{"compound": "4H-CSi", "space_group": "P6₃mc", "system": "Cl_C–Fᵢ complex, 4H polytype, charge -1, spin 1/2, on the hexagonal site of C, about C1 symmetry, nucleus: C with 4 Si at 1.84 to 1.89 Å, 1.84 Å from the atom with the most spin", "method": "r2SCAN on HSE06 geometries", "remark": "in a test radical the isotropic part was over 25% off the all-electron value", "A_iso(¹³C) [MHz]": 26.3, "¹³C anisotropic hyperfine parameter b (A∥ = a + 2b) [MHz]": 2.53}